Calculated properties

Q: What does r²SCAN+rVV10 give for CaNdInBr₆ (calcium neodymium indium bromide) (P3̄1c)?
A: The VB1–VB2 splitting is 0.37 eV.

Q: What does r2SCAN give for BaCu2SnS4 (C2)?
A: The principal component of the electric field gradient at the barium site is 6.18 ×10²¹ V/m², the η of the EFG at Ba is 0.76, the unsigned quadrupole coupling constant (QCC) of Ba is 35.2 MHz, the highest-frequency Ba NQR line is 19.3 MHz, the principal component of the electric field gradient at the copper site is 9.51 ×10²¹ V/m² and the η of the EFG at Cu is 0.50.

Task: estimate the r²SCAN+rVV10 shifted to the HSE06 gap result for KAgHfSe₂S (P2₁/m).
Answer: long-wavelength refractive index 2.59, high-frequency dielectric constant 6.72, real refractive index (589 nm) 2.98, static electronic birefringence 0.263, birefringence value (Δn) at λ = 589 nm 0.673 and photon energy hν at the 1 per micron onset of direct absorption 2.10 eV

Task: estimate the r2SCAN result for MgZrRhGa intermetallic (F4̄3m).
Answer: 450 nm reflectance 42 %, 550 nm reflectance 46 %, 633 nm reflectance 48 % and 650 nm reflectance 49 %

Task: estimate the r2SCAN result for Y₂Pt₃GaGe₄ (yttrium platinum gallium germanide) (P4̄m2).
Answer: imaginary part of the interband dielectric function at 3 eV 15 and imaginary part of the interband dielectric function at 5 eV 7.9

Task: estimate the r²SCAN+rVV10 result for OsF6 (Pnma).
Answer: mean Os spin moment together with the spin it induces in its surroundings 2 μ_B

Q: What does r²SCAN shifted to the HSE06 gap+SOC give for Ba₄BiSbO (Cmcm)?
A: The calculated onset energy in excess of the band gap E_g is 0.13 eV, the photon energy hν at the 10 per micron onset of direct absorption is 1.80 eV, the direct absorption coefficient at 589 nm is 18 per μm and the ideal solar cell efficiency η (thickness L = 0.5 μm, direct absorption) is 21.7 %.

Q: What does r²SCAN+U give for Li3SnV4O12 (P1)?
A: The total spin moment (SOC included) is 3.00 μB per formula unit.